With rSCAN, we obtain for Hf2ZrSiO8 (space group Pmm2) (remark: doubtful: it includes the strain energy of another functional's geometry) a formation energy from the elements of -3.31 eV per atom.

With revPBE+D3(BJ), we obtain for AlB3N3P (space group Pmm2, orthorhombic) a formation energy from the elements of -0.18 eV per atom.

With r2SCAN, we obtain for Re3MoO12 (space group Im-3m, cubic) (remark: doubtful: it includes the strain energy of another functional's geometry) a formation energy from the elements of -1.77 eV per atom.

Calculations on In6PAs5 (space group P3m1) with r2SCAN yield a formation energy from the elements of -0.38 eV per atom.

With PET-OMAD-S (machine-learned potential), we obtain for ordered Cs0.5Li0.5Cl0.5I0.5 (space group R3m, rhombohedral) a formation energy from the elements of -1.61 eV per atom.

With optB86b-vdW, we obtain for ordered Mo0.5W0.5SSe (space group P-6m2, hexagonal) a formation energy from the elements of -0.79 eV per atom.

With PBE, we obtain for CrFe2As6 (space group P2/m, monoclinic) a formation energy from the elements of -0.20 eV per atom.

Calculations on CoCuC2 (space group Amm2, orthorhombic) with LDA (remark: doubtful: it includes the strain energy of another functional's geometry) yield a formation energy from the elements of 0.79 eV per atom.

Calculations on LiAuO (space group I4/mmm) with r2SCAN+D3(BJ)-ATM yield a formation energy from the elements of -1.09 eV per atom.

Calculations on Tl2CdSe2O6 (space group R-3m) with PW91 (remark: doubtful: it includes the strain energy of another functional's geometry) yield a formation energy from the elements of -0.87 eV per atom.

Calculations on TiSnS4 (space group P2/m) with vdW-DF yield a formation energy from the elements of -0.96 eV per atom.

Calculations on W2MoO9 (space group Cmmm, orthorhombic) with PBE (remark: doubtful: it includes the strain energy of another functional's geometry) yield a formation energy from the elements of -2.02 eV per atom.

Calculations on ZrCrN2 (space group P4/mmm, tetragonal) with r2SCAN yield a formation energy from the elements of -1.36 eV per atom.

With SevenNet-0 (machine-learned potential), we obtain for ordered TiSn0.5Si0.5O4 (space group Pmmm, orthorhombic) a formation energy from the elements of -2.50 eV per atom.

Calculations on ScNbO4 (space group Pmc2_1, orthorhombic) with PBE yield a formation energy from the elements of -3.04 eV per atom.

Calculations on LaScSi2O7 (space group C2, monoclinic) with PBEsol yield a formation energy from the elements of -3.27 eV per atom.